Calculated properties

PBEsol run on Y2MnPt4As3 [No. 115] finished: atomic volume = 18.1 Å^3/atom
MS-B86bl run on CTe2 [Cmce] finished: onset of the high-absorption region (α ≥ 10/μm) = 1.317 eV, reflectance R at λ = 589 nm = 40.90 %, optical constant n at 589 nm = 3.066, extinction coefficient κ (λ = 589 nm) = 2.054, optical constant n at 193 nm = 2.077, extinction coefficient κ (λ = 193 nm) = 0.847
r2SCAN run on BeSnPSb [No. 9] finished: shear sound speed (polycrystalline) = 2.975 km/s, θD from elastic constants = 341.4 K
MACE-MPA-0+D3(BJ) (machine-learned potential) run on ZnAl2ZrN4 [No. 6] finished: enthalpy of formation = -1.15 eV atom⁻¹